Computed values

1. β-Si<sub>3</sub>N<sub>4</sub>(0001) with 6.0 × 10^14 cm⁻² NH<sub>2</sub> and 6.0 × 10^14 cm⁻² NH, etch step (*N)SiF3 + HF(g) + HF(g) → *NH + HF(g) + SiF4(g) (HF breaking the last Si-N back bond, with a second HF as the proton's relay; once the site has reacted with 2 HF; the site also has a dative bond), 1.50 nm² cell: r2SCAN+rVV10 (remark: the reference surface relaxed to a lower form; the saddle covers only a later part of the step) ω<sub>imag</sub> at the TS, lower bound on its absolute value 285 1/cm
2. Au/Cu(100) (single adatom): RPBE (remark: the same calculation in r2SCAN+rVV10 missed its lab check on metal adatoms) E<sub>ads</sub> (vs. isolated atom, negative = bound) -2.664 eV